Calculated properties

[HSE06 hybrid DFT] HfO4Zr in #7, La–Ti complex (La_{Hf}–Ti_{Hf}), polar orthorhombic phase, Hf and Zr in alternate (001) planes, charge 0, spin 1/2, about C1 symmetry, nucleus: Zr with 7 O at 2.03 to 2.29 Å, 2.26 Å from the atom with the most spin (remark: hardly checked against measurements for such a metal; a lower, rearranged state exists; the isotropic part is numerically unsure by about 3 MHz; the isotropic part lacks core polarization): smallest-magnitude principal value of the ⁹¹Zr hyperfine tensor = 5.47 MHz, A(⁹¹Zr) principal value (middle in magnitude) = 6.47 MHz, ⁹¹Zr hyperfine interaction tensor eigenvalue of greatest magnitude = 6.83 MHz
[HSE06 hybrid DFT] monoclinic O2Zr in #14, Si–vacancy complex (Si_{Zr}–v_{O}), charge -1, spin 1/2, on the O site with 3 Zr at a mean 2.09 Å, about C1 symmetry, nucleus: Zr with 7 O at 2.04 to 2.29 Å, 3.41 Å from the atom with the most spin (remark: the isotropic part is numerically unsure by about 3 MHz; the isotropic part lacks core polarization): smallest-magnitude principal value of the ⁹¹Zr hyperfine tensor = -8.33 MHz, A(⁹¹Zr) principal value (middle in magnitude) = -9.30 MHz, ⁹¹Zr hyperfine interaction tensor eigenvalue of greatest magnitude = -11.8 MHz